{"formula": "PbSi", "sg": "No. 221", "xc": "PET-OMAD-S (machine-learned potential)", "ΔE relative to I-4m2 [meV per atom]": 10.41}
{"formula": "zinc blende SiGe", "sg": "No. 216", "xc": "r²SCAN", "ΔE relative to I-4m2 [meV per atom]": 5.93}
{"formula": "SnGe", "sg": "No. 186", "xc": "GFN1-xTB (tight binding)", "ΔE relative to I-4m2 [meV per atom]": 150.6}
{"formula": "SiGa", "sg": "No. 225", "xc": "PET-OMAD-S (machine-learned potential)", "ΔE relative to I-4m2 [meV per atom]": 51.46}